Simulation summary

With r2SCAN, we obtain for Ni4CuAl3 (P4/mmm) a crystallographic density Dx of 6.87 g/cc, an E_hull (compound itself excluded from the hull) of 24 meV/atom, a cohesive energy of 4.66 eV atom⁻¹ and a DOS at the Fermi level of 0.47 per eV per atom.
With HSE06, we obtain for Hg3BeSe4 (I-42m) a calculated Eg^dir of 0.76 eV.
Calculations on AuCu3-type YTl3 with r2SCAN yield a crystallographic density Dx of 11.01 g/cc, an E_hull (compound itself excluded from the hull) of -22 meV/atom, a cohesive energy of 2.89 eV atom⁻¹ and a DOS at the Fermi level of 0.49 per eV per atom.
With r2SCAN, we obtain for the (0001) surface of YScB4 (P6/mmm) a specific surface energy of 2.72 J m-2.
With PBEsol, we obtain for the Zr3O(11-20) surface (R-3c) a specific surface energy of 1.96 J m-2.
Calculations on NH4Cu(HSeO3)2Cl (P2_12_12_1) with r2SCAN+U yield a calculated Eg^dir of 2.44 eV.
With PBEsol, we obtain for Y2Ni4AlSi3 (P-4m2) a blueshift of the highest-frequency Raman-active mode under 1% linear compression of 22.0 1/cm.
With r2SCAN, we obtain for BeHgGe2P4 (I-4) a bulk modulus K of 83 GPa.
Calculations on Li2PdH2 (I4/mmm) with PBEsol yield a resistivity of a square wire of width 8 nm at room temperature of 24.6 μΩ cm.
With rev-vdW-DF2, we obtain for W3MoS8 (P-6m2) a crystallographic density Dx of 6.95 g/cc and an E_hull (compound itself excluded from the hull) of 0 meV/atom.
With HSE06, we obtain for LiMo2O4 (Imm2) a V/N of 10.4 Å³ per atom.
Calculations on the AgZn2AlTe4(110) surface (I-42m) with r2SCAN yield a specific surface energy of 0.32 J m-2.